Computed values

| Compound | Space group | Method | Remark | Lowest optical phonon at the zone centre (negative if imaginary) [cm⁻¹] |
|---|---|---|---|---|
| AgNCO | Cmcm | rev-vdW-DF2 | doubtful: it relaxed to a cell whose proportions differ from the given one's by over 8% | 15.13 |
| MgCd2Se3 | P3m1 | PBEsol | - | 21.95 |
| C15 LaNi2 | Fd-3m | PBEsol | - | 104.2 |
| LiTiRhPb | F-43m | PET-OMAD-S+D3(BJ) (machine-learned potential) | - | 177.2 |